DFT (r2SCAN) run on ceria (CeO₂), interstitial Pt finished: Bader charge on Pt for defect charge state q = +6 = 1.64 e, Bader charge on Pt for defect charge state q = +4 = 1.39 e, Bader charge on Pt for defect charge state q = +2 = 0.89 e